Calculated properties

- TlErF4 (Cmcm): r2SCAN electron mass (along b) 0.46 m_e, electron mass (along c) 0.72 m_e, electron mass (along a) 0.76 m_e
- Li2PaUN4 (I-4m2): r2SCAN electron mass (in the ab plane) 4.5 m_e, electron mass (along c) 4.2 m_e
- K3LaCe2S6 (C2/m): r²SCAN+rVV10 electron mass (at 2° from the normal to the ab plane) 2.2 m_e, electron mass (at 2° from a) 3.5 m_e, electron mass (along b) 3.6 m_e
- NaVH3BP2O10 (C2/c): r²SCAN+U electron mass (at 6° from c) 35 m_e, electron mass (along b) 42 m_e
- C7H4BrNO3 (P2_1/c): r²SCAN+rVV10 electron mass (along b) 3.6 m_e, electron mass (along a) 5.8 m_e
- ZnPdTeO6 (P-31c): r2SCAN electron mass (in the ab plane) 1.1 m_e, electron mass (along c) 2.1 m_e
- CaAg2(SeO3)2 (C2/m): r2SCAN electron mass (at 21° from the normal to the ab plane) 0.43 m_e, electron mass (along b) 1.1 m_e, electron mass (at 7° from [10−1]) 1.2 m_e
- calcite-type aluminium orthoborate (R-3c): r2SCAN electron mass (in the ab plane) 1.0 m_e, electron mass (along c) 1.1 m_e
- NaBa4Ru3O12 (P6_3mc): r2SCAN electron mass (in the ab plane) 3.8 m_e
- NaLi2GdBi2 (P-3m1): r2SCAN electron mass (in the ab plane) 0.40 m_e, electron mass (along c) 1.5 m_e
- K2HAsO4·6H2O (Cc): r2SCAN electron mass (along [10−1]) 0.56 m_e, electron mass (across that direction) 0.58 m_e
- In2CrF5 (P-1): r²SCAN+U electron mass (at 8° from b) 0.68 m_e, electron mass (at 23° from [10−1]) 5.8 m_e, electron mass (at 17° from the normal to the ab plane) 11 m_e